Simulation summary

When rock-salt NPr is calculated with r2SCAN (remark: In frozen waves, with the same functional and other k-points, the mode nearest to the one at 154i cm⁻¹ lies at 142i, so that frequency is doubtful), the B0 is 142 GPa.